Task: estimate the the study of a defect (r2SCAN, against HSE06's band edges, with one trapped carrier's self-interaction removed) result for In_Ge in orthorhombic zinc metagermanate (ZnGeO3) [Pnma].
Answer: defect formation enthalpy at mid-gap EF under the growth conditions most favourable to the defect 1.59 eV

Task: estimate the the study of a defect (r2SCAN, against HSE06's band edges) result for N_O in trigonal MgZnO2 [P3m1].
Answer: defect formation enthalpy at mid-gap EF under the growth conditions most favourable to the defect 2.61 eV

Q: What does the study of a defect (r2SCAN, against HSE06's band edges) give for Ag_Cd in tetragonal CdZnSi2P4 [I-4]?
A: The defect formation enthalpy at mid-gap EF under the growth conditions most favourable to the defect is 0.26 eV.

Task: estimate the the study of a defect (r2SCAN, against HSE06's band edges) result for Mn on Ti's site in Sr2Ti3O8 [C2/m].
Answer: defect formation enthalpy at mid-gap EF under the growth conditions most favourable to the defect -0.30 eV and formation energy of the defect on its preferred site (Fermi level at midgap, most favourable chemical potentials) -0.30 eV

Q: What does the study of a defect (r2SCAN, against HSE06's band edges) give for H_i in phenacite-type dilithium molybdate?
A: The defect formation enthalpy at mid-gap EF under the growth conditions most favourable to the defect is 0.69 eV.

Q: What does the study of a defect (r2SCAN, against HSE06's band edges) give for Cu_i in orthorhombic bismuth niobate (BiNbO4) [Pnna]?
A: The defect formation enthalpy at mid-gap EF under the growth conditions most favourable to the defect is 0.80 eV and the interstitial formation energy at mid-gap (elemental reference) is 0.80 eV.

Task: estimate the the study of a defect (r2SCAN, against HSE06's band edges) result for N_i in orthorhombic Bi3NbO7 [C222_1].
Answer: defect formation enthalpy at mid-gap EF under the growth conditions most favourable to the defect 3.68 eV and interstitial formation energy at mid-gap (elemental reference) 2.65 eV

Q: What does the study of a defect (r2SCAN+rVV10, against HSE06's band edges) give for interstitial I in BiSb3Te6 [R-3m]?
A: The defect formation enthalpy at mid-gap EF under the growth conditions most favourable to the defect is 3.05 eV and the interstitial formation energy at mid-gap (elemental reference) is 1.99 eV.

Q: What does the study of a defect (r2SCAN, against HSE06's band edges) give for interstitial Ag in Bi4Si3O12 [I-43d]?
A: The defect formation enthalpy at mid-gap EF under the growth conditions most favourable to the defect is 1.93 eV and the interstitial formation energy at mid-gap (elemental reference) is 1.93 eV.

Q: What does the study of a defect (r2SCAN, against HSE06's band edges) give for Ni_Ga in monoclinic digallium triselenide?
A: The defect formation enthalpy at mid-gap EF under the growth conditions most favourable to the defect is 0.55 eV and the formation energy of the defect on its preferred site (Fermi level at midgap, most favourable chemical potentials) is 0.55 eV.

Q: What does the study of a defect (r2SCAN+rVV10, against HSE06's band edges) give for P on S's site in CdI2-type SiS2 [P-3m1]?
A: The defect formation enthalpy at mid-gap EF under the growth conditions most favourable to the defect is 1.67 eV.

Task: estimate the the study of a defect (r2SCAN, against HSE06's band edges) result for Co_i in orthorhombic yttrium tungstate.
Answer: defect formation enthalpy at mid-gap EF under the growth conditions most favourable to the defect 1.11 eV and interstitial formation energy at mid-gap (elemental reference) 0.93 eV

Task: estimate the the study of a defect (r2SCAN+rVV10, against HSE06's band edges) result for N_i in hexagonal GST-147.
Answer: defect formation enthalpy at mid-gap EF under the growth conditions most favourable to the defect 2.75 eV and interstitial formation energy at mid-gap (elemental reference) 1.72 eV

Q: What does the study of a defect (r2SCAN+rVV10, against HSE06's band edges, with one trapped carrier's self-interaction removed) give for Sb on Te's site in Mg2Cd3TeS4 [I-4m2]?
A: The defect formation enthalpy at mid-gap EF under the growth conditions most favourable to the defect is 0.67 eV and the formation energy of the defect on its preferred site (Fermi level at midgap, most favourable chemical potentials) is 0.67 eV.

Task: estimate the the study of a defect (r2SCAN, against HSE06's band edges) result for Au_i in monoclinic Lu2Zr2O7 [C2/m].
Answer: defect formation enthalpy at mid-gap EF under the growth conditions most favourable to the defect 2.30 eV and interstitial formation energy at mid-gap (elemental reference) 2.30 eV

Task: estimate the the study of a defect (r2SCAN, against HSE06's band edges) result for interstitial S in La3Ga5O12 [Ia-3d].
Answer: defect formation enthalpy at mid-gap EF under the growth conditions most favourable to the defect 4.43 eV and interstitial formation energy at mid-gap (elemental reference) 4.03 eV

Task: estimate the the study of a defect (r2SCAN, against HSE06's band edges, with one trapped carrier's self-interaction removed) result for Sr_Y in alpha-YDS.
Answer: defect formation enthalpy at mid-gap EF under the growth conditions most favourable to the defect -0.24 eV

Q: What does the study of a defect (r2SCAN, against HSE06's band edges) give for Sn_Se in monoclinic Ag2HgSiSeS3 [Cm]?
A: The defect formation enthalpy at mid-gap EF under the growth conditions most favourable to the defect is 1.74 eV and the formation energy of the defect on its preferred site (Fermi level at midgap, most favourable chemical potentials) is 1.74 eV.

Q: What does the study of a defect (r2SCAN, against HSE06's band edges) give for Al_i in monoclinic gallia?
A: The defect formation enthalpy at mid-gap EF under the growth conditions most favourable to the defect is 0.20 eV and the interstitial formation energy at mid-gap (elemental reference) is -3.03 eV.

Q: What does the study of a defect (r2SCAN+rVV10, against HSE06's band edges) give for K_i in rhombohedral Mg4Se3S [R3m]?
A: The defect formation enthalpy at mid-gap EF under the growth conditions most favourable to the defect is 1.56 eV and the interstitial formation energy at mid-gap (elemental reference) is 0.83 eV.

Task: estimate the the study of a defect (r2SCAN, against HSE06's band edges) result for vanadium substituting for Si in orthorhombic Mg2GeSiN4 [Pmn2_1].
Answer: defect formation enthalpy at mid-gap EF under the growth conditions most favourable to the defect 0.62 eV

Q: What does the study of a defect (r2SCAN, against HSE06's band edges) give for Mg on Sc's site in Sr2Sc2O5 [C2/m]?
A: The defect formation enthalpy at mid-gap EF under the growth conditions most favourable to the defect is -0.39 eV.

Task: estimate the the study of a defect (r2SCAN+rVV10, against HSE06's band edges) result for Ni on In's site in In4As3P [Pmm2].
Answer: defect formation enthalpy at mid-gap EF under the growth conditions most favourable to the defect 1.97 eV and formation energy of the defect on its preferred site (Fermi level at midgap, most favourable chemical potentials) 1.97 eV

Q: What does the study of a defect (r2SCAN+rVV10, against HSE06's band edges) give for Cl_i in cubic Hg3ZnS4 [P-43m]?
A: The defect formation enthalpy at mid-gap EF under the growth conditions most favourable to the defect is 1.79 eV and the interstitial formation energy at mid-gap (elemental reference) is 0.55 eV.

Q: What does the study of a defect (r2SCAN, against HSE06's band edges) give for H_i in monoclinic RbAg3S2 [C2/m]?
A: The defect formation enthalpy at mid-gap EF under the growth conditions most favourable to the defect is 1.04 eV.

Task: estimate the the study of a defect (r2SCAN, against HSE06's band edges) result for Na_i in tetragonal Sr2PtTiO6 [I4/m].
Answer: defect formation enthalpy at mid-gap EF under the growth conditions most favourable to the defect 3.98 eV and interstitial formation energy at mid-gap (elemental reference) 1.52 eV

Q: What does the study of a defect (r2SCAN+rVV10, against HSE06's band edges) give for N_i in tetragonal CuGa3As2Te2 [P-4m2]?
A: The defect formation enthalpy at mid-gap EF under the growth conditions most favourable to the defect is 3.44 eV and the interstitial formation energy at mid-gap (elemental reference) is 2.41 eV.

Q: What does the study of a defect (r2SCAN, against HSE06's band edges, with one trapped carrier's self-interaction removed) give for Li_Mg in tetragonal MgBeSe2 [I-42d]?
A: The defect formation enthalpy at mid-gap EF under the growth conditions most favourable to the defect is -0.23 eV.

Q: What does the study of a defect (r2SCAN, against HSE06's band edges) give for V_Ta in alumotantite (aluminium tantalate)?
A: The defect formation enthalpy at mid-gap EF under the growth conditions most favourable to the defect is 6.94 eV and the formation energy of the defect on its preferred site (Fermi level at midgap, most favourable chemical potentials) is 6.94 eV.

Q: What does the study of a defect (r2SCAN, against HSE06's band edges) give for I_i in tetragonal AgCuHgSnTe4 [I-4]?
A: The defect formation enthalpy at mid-gap EF under the growth conditions most favourable to the defect is 2.20 eV and the interstitial formation energy at mid-gap (elemental reference) is 1.14 eV.

Task: estimate the the study of a defect (r2SCAN, against HSE06's band edges) result for Zn_i in orthorhombic AIS.
Answer: defect formation enthalpy at mid-gap EF under the growth conditions most favourable to the defect 1.36 eV and interstitial formation energy at mid-gap (elemental reference) 0.08 eV

Task: estimate the the study of a defect (r2SCAN, against HSE06's band edges) result for Cu_i in orthorhombic GaNb3O9 [Pmc2_1].
Answer: defect formation enthalpy at mid-gap EF under the growth conditions most favourable to the defect -0.85 eV and interstitial formation energy at mid-gap (elemental reference) -0.85 eV